First-principles data

r2SCAN+U predicts that Ag₂MnTeO₆ [No. 146] (at 600 K) has a median group velocity vg of the heat carriers of 2.3 km/s.

r2SCAN+U gives Co₄B₆O₁₃ [No. 217] (at 300 K) a median group velocity vg of the heat carriers of 4.4 km/s.

r2SCAN+rVV10 predicts that C₃H₄LiN₇O [No. 2] (at 300 K) has a median group velocity of heat-carrying phonons along the direction of highest thermal conductivity of 2.9 km/s and a median lifetime of heat-carrying phonons along the direction of highest thermal conductivity of 5.6 ps.

r2SCAN predicts that GeO₂ [No. 119] (at 300 K) has a median group velocity of heat-carrying phonons along the direction of highest thermal conductivity of 2.5 km/s.

r2SCAN+U predicts that CrNb₃(PO₄)₆ [No. 146] (at 300 K) has a median group velocity vg of the heat carriers of 2.4 km/s.

r2SCAN gives barium calcium palladium oxide (Ba₂CaPd₃O₆) [No. 69] (at 300 K) a median group velocity of heat-carrying phonons along the direction of highest thermal conductivity of 1.7 km/s and a median lifetime of heat-carrying phonons along the direction of highest thermal conductivity of 3.2 ps.

r2SCAN+rVV10 predicts that Pd(SO₄)₂ [No. 12] (at 600 K) has a median group velocity of heat-carrying phonons along the direction of highest thermal conductivity of 2.7 km/s and a median lifetime of heat-carrying phonons along the direction of highest thermal conductivity of 1.9 ps.

r2SCAN predicts that vanadium oxide (V₂O₅) [No. 9] (at 300 K) has a median group velocity of heat-carrying phonons along the direction of highest thermal conductivity of 2.7 km/s.

r2SCAN+rVV10 gives C₄H₄Li₂O₆ [No. 20] (at 300 K) a median group velocity of heat-carrying phonons along the direction of highest thermal conductivity of 2.0 km/s.

r2SCAN+rVV10 predicts that Sr(H2PO2)2 [C2/c] (at 300 K) has a median vg of heat-carrying phonons along the direction of lowest κ of 1.1 km/s and a median lifetime of heat-carrying phonons along the direction of lowest thermal conductivity of 13 ps.

r2SCAN predicts that Pb2(BO3)Br [P321] (at 300 K) has a median group velocity of heat-carrying phonons along the direction of highest thermal conductivity of 1.1 km/s.

r2SCAN+U+rVV10 gives MnMoTeO₆ [No. 18] (at 300 K) a median group velocity vg of the heat carriers of 2.1 km/s.

r2SCAN gives BaB₁₂H₁₂ [No. 159] (at 300 K) a median group velocity vg of the heat carriers of 2.2 km/s.

r2SCAN gives BaCaP₄O₁₂ [No. 14] (at 300 K) a median vg of heat-carrying phonons along the direction of lowest κ of 1.3 km/s and a median lifetime of heat-carrying phonons along the direction of lowest thermal conductivity of 4.7 ps.

r2SCAN predicts that Sr₃Co(CN)₃ [No. 176] (at 300 K) has a median vg of heat-carrying phonons along the direction of lowest κ of 1.8 km/s and a median lifetime of heat-carrying phonons along the direction of lowest thermal conductivity of 10 ps.

r2SCAN predicts that titanium tin oxide (TiSnO₄) [No. 109] (at 300 K) has a median group velocity vg of the heat carriers of 3.7 km/s.